{"compound": "PdSSe", "space_group": "Pca2₁", "system": "-1% biaxial strain parallel to (001)", "method": "PBE", "density of states within about 0.4 eV of the Fermi level [states/eV per atom]": 0.152}
{"compound": "As₂GaIn₂N", "space_group": "P3m1", "method": "PBE", "density of states within about 0.4 eV of the Fermi level [states/eV per atom]": 0.111}
{"compound": "HfTi3Si4", "space_group": "P21/m", "system": "P21/m order with 30% unlike pairs", "method": "PBE", "density of states within about 0.4 eV of the Fermi level [states/eV per atom]": 0.401}
{"compound": "Al₄Cu₁₅", "space_group": "P4/mmm", "system": "-1% biaxial strain parallel to (001)", "method": "r2SCAN", "density of states within about 0.4 eV of the Fermi level [states/eV per atom]": 0.295, "energy relative to the unstrained cell [meV/atom]": 1.229, "mean in-plane stress, positive in tension [GPa]": -1.646}
{"compound": "O₇RuSr₃Ti", "space_group": "I4mm", "method": "PBEsol", "density of states within about 0.4 eV of the Fermi level [states/eV per atom]": 0.276, "spin polarisation near the Fermi level [%]": 4.10}
{"compound": "NiCo2S4", "space_group": "Fd-3m", "method": "WC", "density of states within about 0.4 eV of the Fermi level [states/eV per atom]": 0.518}
{"compound": "ordered NbW₀.₅Mo₀.₅Se₄", "space_group": "Pmm2", "system": "uniaxially strained by -2.25% along [001], zero transverse strain", "method": "GFN1-xTB (tight binding)", "density of states within about 0.4 eV of the Fermi level [states/eV per atom]": 0.572, "energy relative to the unstrained cell [meV/atom]": 3.791, "uniaxial stress, positive in tension [GPa]": -2.758}
{"compound": "Fe3Co4PtPd4", "space_group": "Pmm2", "system": "-1.5% biaxial strain in the (010) plane", "method": "r2SCAN", "density of states within about 0.4 eV of the Fermi level [states/eV per atom]": 0.586, "spin polarisation near the Fermi level [%]": -51.44, "largest spin moment on one atom [μB]": 3.263}
{"compound": "AlC₂Nb₃", "space_group": "P6₃/mmc", "system": "-2% biaxial strain parallel to (0001)", "method": "PBEsol", "density of states within about 0.4 eV of the Fermi level [states/eV per atom]": 0.236, "energy relative to the unstrained cell [meV/atom]": 14.86, "mean in-plane stress, positive in tension [GPa]": -9.213}
{"compound": "NSeTa", "space_group": "P2₁/c", "system": "-0.8% axial strain in the [010] direction", "method": "PBEsol", "density of states within about 0.4 eV of the Fermi level [states/eV per atom]": 0.147, "energy relative to the unstrained cell [meV/atom]": 0.552, "uniaxial stress, positive in tension [GPa]": -1.590}
{"compound": "O₇Ru₂Sr₃", "space_group": "I4/mmm", "method": "PBE", "density of states within about 0.4 eV of the Fermi level [states/eV per atom]": 0.387, "spin polarisation near the Fermi level [%]": -28.69, "largest spin moment on one atom [μB]": 1.072}
{"compound": "S₈VW₃", "space_group": "Imm2", "method": "LDA", "density of states within about 0.4 eV of the Fermi level [states/eV per atom]": 0.231}
{"compound": "CoMg₆Ni₂", "space_group": "P2", "system": "+2% biaxial strain parallel to (001)", "method": "LDA", "density of states within about 0.4 eV of the Fermi level [states/eV per atom]": 0.698, "spin polarisation near the Fermi level [%]": -5.59, "largest spin moment on one atom [μB]": 0.577}
{"compound": "SSeTa", "space_group": "R3m", "method": "LDA", "density of states within about 0.4 eV of the Fermi level [states/eV per atom]": 0.475}
{"compound": "ordered Si₁.₅Ge₀.₅C", "space_group": "Cmc2₁", "system": "at p = 8 GPa", "method": "SCAN", "remark": "doubtful", "density of states within about 0.4 eV of the Fermi level [states/eV per atom]": 0.200}
{"compound": "CoNiSi₄", "space_group": "C2/m", "method": "PBEsol", "density of states within about 0.4 eV of the Fermi level [states/eV per atom]": 0.195}